formula & system & method & remark & effective charge of a metal atom over its polar displacement [e] \\
\hline
SnGeSSe monolayer of the SnS structure type whose top side carries Ge and S and whose bottom side carries Sn and Se & relaxed from a polar start & LDA & not checked against measurements & 4.6 \\